| crystal | symmetry | case | theory | result |
|---|---|---|---|---|
| SrMg2As2 | P-3m1 | - | HSE06 with spin-orbit coupling where it matters, at 300 K | density-of-states mass of the holes in HSE06 0.85 mₑ |
| SnSiO4 | Cmcm | - | hybrid DFT (HSE06) | computed band gap 3.7 eV |
| NaBaBr3 | #62 | (100) slab | DFT (r2SCAN) | surface energy 0.2 J/m² |
| GaAlGeSiAs2 | #186 | - | r2SCAN+rVV10, without spin-orbit coupling, over all directions | mean electron mass 0.34 electron masses |
| hexagonal WSi2 | #180 | (10-12) slab | DFT (r2SCAN) | surface energy 2.0 J/m² |
| Cd3MnO4 | #31 | - | r2SCAN+U | volume 16 Å³ per atom |
| RbHgZnF6 | P42/mmc | - | DFT (r2SCAN) | shear modulus 27 GPa; Young's modulus 73 GPa |
| tetragonal perovskite RbTaO3 | #99 | temperature: 300 | Boltzmann equation in the hybrid HSE06 | mean lattice thermal conductivity at 300 K by the Boltzmann equation in HSE06 8.67 W/(m K); lattice thermal conductivity in its worst direction at 300 K by the Boltzmann equation in HSE06 4.41 W/(m K); ratio of the best direction's lattice thermal conductivity to the worst's at 300 K by the Boltzmann equation in HSE06 2.45; mean width of the phonons, as a share of their frequency, at 300 K by the Boltzmann equation in HSE06 2.16 %; share of the lattice thermal conductivity that is tunnelling between modes at 300 K by the Boltzmann equation in HSE06 3.19 % |